DFT results

[AsO(C<sub>2</sub>H<sub>3</sub>O<sub>2</sub>)(OH)]− in water, trigonal pyramidal, singlet, ligand bound by 1 carboxyl O; ligand, in any protonation state: acetate by ωB97M-V/SMD//B3LYP-D4 with no outer waters → As partial atomic charge (IAO) 1.27 e, IAO-based charge of coordinated acetate -0.64 e, IAO charge q(O) of the oxo group -1.12 e, q<sub>IAO</sub>(OH ligand) -0.50 e, most positive H atomic charge (IAO) 0.382 e